Relaxed structures from a DFT study of Mo(CO)6 adsorbed on Si(111), with one Cl on each top Si atom

They can include metastable forms and reference structures, such as a clean host or a free molecule. Learned potentials proposed many of the starting structures, and made any amorphous part.

A slab (C6Cl9H9MoO6Si54), relaxed in r2SCAN+rVV10 with the first 27 atoms held:
85
Lattice="11.531 0 0 -5.7655 9.9862 0 0 0 32" pbc="T T F"
H 1.921 1.11 5
H 5.765 1.11 5
H 9.609 1.11 5
H 0 4.439 5
H 3.843 4.439 5
H 7.687 4.439 5
H -1.922 7.767 5
H 1.921 7.767 5
H 5.765 7.767 5
Si 1.922 1.11 6.495
Si 5.766 1.11 6.495
Si 9.609 1.11 6.495
Si 0 4.438 6.495
Si 3.844 4.438 6.495
Si 7.687 4.438 6.495
Si -1.922 7.767 6.495
Si 1.922 7.767 6.495
Si 5.766 7.767 6.495
Si 0 0 7.28
Si 3.844 0 7.28
Si 7.687 0 7.28
Si -1.922 3.329 7.28
Si 1.922 3.329 7.28
Si 5.766 3.329 7.28
Si -3.844 6.657 7.28
Si 0 6.657 7.28
Si 3.844 6.657 7.28
Si 0.001 0 9.628
Si 3.844 0 9.629
Si 7.687 0 9.628
Si -1.922 3.329 9.628
Si 1.922 3.329 9.629
Si 5.766 3.329 9.629
Si -3.844 6.657 9.629
Si 0.001 6.657 9.629
Si 3.844 6.657 9.629
Si 0.001 2.219 10.414
Si 3.845 2.22 10.416
Si 7.689 2.219 10.414
Si -1.921 5.548 10.415
Si 1.923 5.547 10.416
Si 5.766 5.547 10.416
Si -3.843 8.876 10.415
Si 0 8.876 10.415
Si 3.845 8.877 10.414
Si 0 2.219 12.769
Si 3.844 2.218 12.772
Si 7.688 2.218 12.769
Si -1.921 5.548 12.77
Si 1.922 5.548 12.772
Si 5.767 5.548 12.772
Si -3.842 8.876 12.77
Si 0 8.876 12.77
Si 3.845 8.877 12.768
Si 1.922 1.109 13.539
Si 5.768 1.109 13.54
Si 9.611 1.109 13.54
Si 0 4.437 13.54
Si 3.845 4.438 13.542
Si 7.69 4.436 13.539
Si -1.921 7.766 13.544
Si 1.923 7.768 13.539
Si 5.766 7.768 13.539
Cl 1.925 1.109 15.6
Cl 5.765 1.109 15.601
Cl 9.611 1.108 15.602
Cl 0.003 4.439 15.6
Cl 3.846 4.437 15.611
Cl 7.689 4.438 15.6
Cl -1.92 7.766 15.605
Cl 1.923 7.766 15.6
Cl 5.768 7.764 15.6
O 3.834 1.778 18.24
O 1.542 5.784 18.233
O 6.16 5.766 18.235
C 3.837 2.745 18.847
C 2.377 5.3 18.842
C 5.321 5.287 18.843
Mo 3.845 4.446 20.001
C 2.39 3.62 21.192
C 5.29 3.604 21.192
C 3.853 6.123 21.187
O 3.858 7.053 21.848
O 6.093 3.137 21.855
O 1.583 3.163 21.856

A slab (C6Cl9H9MoO6Si54), relaxed in r2SCAN+rVV10 with the first 27 atoms held:
85
Lattice="11.531 0 0 -5.7655 9.9862 0 0 0 32" pbc="T T F"
H 1.921 1.11 5
H 5.765 1.11 5
H 9.609 1.11 5
H 0 4.439 5
H 3.843 4.439 5
H 7.687 4.439 5
H -1.922 7.767 5
H 1.921 7.767 5
H 5.765 7.767 5
Si 1.922 1.11 6.495
Si 5.766 1.11 6.495
Si 9.609 1.11 6.495
Si 0 4.438 6.495
Si 3.844 4.438 6.495
Si 7.687 4.438 6.495
Si -1.922 7.767 6.495
Si 1.922 7.767 6.495
Si 5.766 7.767 6.495
Si 0 0 7.28
Si 3.844 0 7.28
Si 7.687 0 7.28
Si -1.922 3.329 7.28
Si 1.922 3.329 7.28
Si 5.766 3.329 7.28
Si -3.844 6.657 7.28
Si 0 6.657 7.28
Si 3.844 6.657 7.28
Si 0.001 -0.001 9.628
Si 3.845 0 9.628
Si 7.688 -0.001 9.628
Si -1.921 3.328 9.628
Si 1.923 3.328 9.629
Si 5.767 3.328 9.629
Si -3.843 6.657 9.629
Si 0.002 6.657 9.629
Si 3.845 6.657 9.629
Si 0.001 2.218 10.415
Si 3.845 2.219 10.415
Si 7.689 2.218 10.415
Si -1.92 5.547 10.415
Si 1.924 5.546 10.416
Si 5.766 5.546 10.416
Si -3.842 8.876 10.414
Si 0.002 8.876 10.414
Si 3.845 8.876 10.415
Si 0.001 2.218 12.771
Si 3.846 2.218 12.771
Si 7.69 2.218 12.771
Si -1.92 5.547 12.77
Si 1.924 5.547 12.772
Si 5.768 5.547 12.771
Si -3.841 8.875 12.768
Si 0.002 8.875 12.769
Si 3.846 8.876 12.77
Si 1.924 1.107 13.539
Si 5.768 1.107 13.54
Si 9.612 1.108 13.544
Si 0.002 4.437 13.54
Si 3.847 4.437 13.542
Si 7.691 4.437 13.54
Si -1.919 7.766 13.54
Si 1.924 7.766 13.54
Si 5.769 7.766 13.538
Cl 1.925 1.11 15.6
Cl 5.77 1.11 15.601
Cl 9.612 1.107 15.605
Cl 0.006 4.433 15.601
Cl 3.849 4.436 15.611
Cl 7.689 4.434 15.601
Cl -1.918 7.765 15.603
Cl 1.929 7.765 15.601
Cl 5.769 7.766 15.599
O 1.572 3.102 18.243
O 3.884 7.103 18.22
O 6.182 3.079 18.256
C 2.407 3.59 18.849
C 3.884 6.138 18.831
C 5.348 3.576 18.856
Mo 3.879 4.448 20
C 3.869 2.787 21.209
C 2.433 5.308 21.177
C 5.329 5.295 21.182
O 1.632 5.789 21.833
O 6.132 5.767 21.841
O 3.862 1.866 21.881

A slab (C6Cl9H9MoO6Si54), relaxed in r2SCAN+rVV10 with the first 27 atoms held:
85
Lattice="11.531 0 0 -5.7655 9.9862 0 0 0 32" pbc="T T F"
H 1.921 1.11 5
H 5.765 1.11 5
H 9.609 1.11 5
H 0 4.439 5
H 3.843 4.439 5
H 7.687 4.439 5
H -1.922 7.767 5
H 1.921 7.767 5
H 5.765 7.767 5
Si 1.922 1.11 6.495
Si 5.766 1.11 6.495
Si 9.609 1.11 6.495
Si 0 4.438 6.495
Si 3.844 4.438 6.495
Si 7.687 4.438 6.495
Si -1.922 7.767 6.495
Si 1.922 7.767 6.495
Si 5.766 7.767 6.495
Si 0 0 7.28
Si 3.844 0 7.28
Si 7.687 0 7.28
Si -1.922 3.329 7.28
Si 1.922 3.329 7.28
Si 5.766 3.329 7.28
Si -3.844 6.657 7.28
Si 0 6.657 7.28
Si 3.844 6.657 7.28
Si 0.001 0.001 9.628
Si 3.844 0 9.628
Si 7.686 0.001 9.628
Si -1.922 3.329 9.63
Si 1.921 3.328 9.628
Si 5.765 3.328 9.628
Si -3.843 6.658 9.628
Si -0.001 6.659 9.628
Si 3.843 6.658 9.628
Si 0.001 2.219 10.417
Si 3.844 2.219 10.415
Si 7.687 2.219 10.418
Si -1.921 5.549 10.418
Si 1.921 5.548 10.411
Si 5.767 5.548 10.411
Si -3.842 8.877 10.415
Si 0 8.877 10.416
Si 3.844 8.878 10.411
Si -0.001 2.22 12.774
Si 3.842 2.221 12.771
Si 7.686 2.221 12.774
Si -1.922 5.549 12.775
Si 1.921 5.549 12.764
Si 5.766 5.549 12.764
Si -3.845 8.877 12.771
Si 0 8.878 12.772
Si 3.843 8.878 12.764
Si 1.922 1.109 13.543
Si 5.763 1.111 13.543
Si 9.609 1.109 13.542
Si 0.002 4.44 13.543
Si 3.844 4.442 13.534
Si 7.686 4.441 13.542
Si -1.922 7.769 13.544
Si 1.924 7.766 13.535
Si 5.762 7.766 13.534
Cl 1.926 1.105 15.608
Cl 5.758 1.111 15.609
Cl 9.609 1.104 15.605
Cl 0.007 4.44 15.605
Cl 3.844 4.444 15.592
Cl 7.684 4.444 15.605
Cl -1.921 7.774 15.609
Cl 1.926 7.766 15.593
Cl 5.761 7.765 15.591
O 3.68 2.681 18.261
O -4.183 8.567 18.263
O 0.414 8.777 18.258
C 3.734 1.718 18.87
C -3.373 9.09 18.874
C -0.439 9.225 18.868
Mo 3.822 0.022 20.029
C 2.34 0.79 21.224
C 5.237 0.928 21.211
C -1.862 8.338 21.22
O 1.517 1.214 21.892
O 6.022 1.43 21.869
O -1.817 7.411 21.884

A slab (C6Cl9H9MoO6Si54), relaxed in r2SCAN+rVV10 with the first 27 atoms held:
85
Lattice="11.531 0 0 -5.7655 9.9862 0 0 0 32" pbc="T T F"
H 1.921 1.11 5
H 5.765 1.11 5
H 9.609 1.11 5
H 0 4.439 5
H 3.843 4.439 5
H 7.687 4.439 5
H -1.922 7.767 5
H 1.921 7.767 5
H 5.765 7.767 5
Si 1.922 1.11 6.495
Si 5.766 1.11 6.495
Si 9.609 1.11 6.495
Si 0 4.438 6.495
Si 3.844 4.438 6.495
Si 7.687 4.438 6.495
Si -1.922 7.767 6.495
Si 1.922 7.767 6.495
Si 5.766 7.767 6.495
Si 0 0 7.28
Si 3.844 0 7.28
Si 7.687 0 7.28
Si -1.922 3.329 7.28
Si 1.922 3.329 7.28
Si 5.766 3.329 7.28
Si -3.844 6.657 7.28
Si 0 6.657 7.28
Si 3.844 6.657 7.28
Si 0 0.001 9.628
Si 3.842 0.001 9.628
Si 7.688 0.001 9.628
Si -1.922 3.329 9.629
Si 1.921 3.329 9.628
Si 5.765 3.329 9.629
Si -3.844 6.657 9.629
Si 0 6.656 9.628
Si 3.844 6.657 9.629
Si 0 2.219 10.417
Si 3.843 2.22 10.416
Si 7.688 2.22 10.416
Si -1.922 5.547 10.416
Si 1.923 5.547 10.416
Si 5.766 5.548 10.417
Si -3.844 8.877 10.416
Si 0 8.876 10.409
Si 3.845 8.877 10.416
Si 0 2.219 12.773
Si 3.844 2.219 12.772
Si 7.687 2.219 12.772
Si -1.922 5.548 12.772
Si 1.922 5.548 12.771
Si 5.765 5.548 12.774
Si -3.844 8.876 12.772
Si -0.001 8.877 12.761
Si 3.843 8.877 12.771
Si 1.923 1.109 13.543
Si 5.766 1.106 13.536
Si 9.609 1.109 13.543
Si 0 4.439 13.543
Si 3.844 4.438 13.544
Si 7.688 4.439 13.544
Si -1.919 7.768 13.537
Si 1.919 7.769 13.535
Si 5.765 7.767 13.544
Cl 1.925 1.107 15.606
Cl 5.766 1.104 15.595
Cl 9.608 1.109 15.605
Cl 0.001 4.439 15.606
Cl 3.848 4.44 15.61
Cl 7.685 4.441 15.609
Cl -1.917 7.768 15.595
Cl 1.919 7.769 15.593
Cl 5.763 7.762 15.61
O 5.765 2.916 18.274
O -3.521 6.947 18.285
O 3.406 6.875 18.295
C 5.755 3.877 18.889
C 4.248 6.401 18.902
C 7.186 6.448 18.897
Mo 5.732 5.57 20.055
C 4.298 4.707 21.245
C 7.195 4.753 21.243
C 5.702 7.234 21.257
O 3.502 4.233 21.912
O 8.004 4.301 21.908
O 5.685 8.155 21.93
